First-principles data

Q: What does PET-OMAD-S (machine-learned potential) give for Hf3ZrGe4Sb4 in #107?
A: The formation energy is -0.59 eV per atom.

Task: estimate the PBEsol result for CsRb2Ir3Te6 in #8 (remark: doubtful).
Answer: static dielectric constant ε0 14.6

Task: estimate the r2SCAN result for Nb6AlGa in #200.
Answer: formation energy -0.24 eV per atom

Task: estimate the HSE06 result for ScHfMo4 in #216 (remark: without LO-TO splitting).
Answer: highest phonon wavenumber at q = 0 (without LO–TO splitting) 318 cm-1